First-principles data

Mg-for-Si substitution at the (114)[1-10] symmetric tilt grain boundary in WSi2 with the C11b structure, lowest-energy site, one solute atom per 0.82 nm² / DFT-r2SCAN / nearest Si neighbour distance from the Mg solute: 2.47 angstrom / nearest W neighbour distance from the Mg solute: 2.68 angstrom / Bader charge of the magnesium solute: 1.59 e / magnesium solute atomic volume from Voronoi analysis: 16.4 Å^3